Computed values

formula; space group; method; isotropic aggregate V_S [km/s]; Debye temperature derived from elastic moduli [K]
ThZr2O6; P-31m, trigonal; DFT-PBEsol; 3.210; 443.4